Simulation summary

transition-state theory on optB88-vdW//r²SCAN+rVV10 gives the reaction [CH3O]* + Hf(NMe2)4 → NMe2* + [CH3O]Hf(NMe2)3 (Hf(NMe2)4 = tetrakis(dimethylamido)hafnium) at a full inhibitor layer of trimethoxy(propyl)silane (bound by Si(nPr)(OMe)3 → SiC5H13O2* + CH3O*; 1.7 per nm²) on clean (100)-oriented TiN surface (10 Pa gas pressure, 1.78 nm² cell) (remark: not checked against measurements; an unconfirmed saddle; with estimated vibrations) a log10 of the reaction probability per collision (250 °C) of -13.9.